DFT results

## Ta3CoNi2Si3 (P3m1)
LAK results
remark: doubtful: the average over energy may be far from the value at the Fermi level itself, and can even change the other way
near-Fermi-level density of states (DOS, window half-width ≈ 0.2 eV): 0.412 states/eV per atom

## Zn₂In₂GaGe (P1, No. 1), -0.8% (001) biaxial strain
HISS+SOC results
near-Fermi-level density of states (DOS, window half-width ≈ 0.2 eV): 0.293 states/eV per atom